DFT results

With PET-MAD-S 1.6 (machine-learned potential), we obtain for Ti6TaAlC4 (P-6m2, hexagonal) a c44 of 61.97 GPa, a Hill-averaged Poisson ratio of 0.284, a polycrystalline longitudinal elastic wave velocity vl of 6.910 km/s, an aggregate shear-wave velocity VS of 3.798 km/s and a Debye temperature from elastic wave velocities of 537.5 K.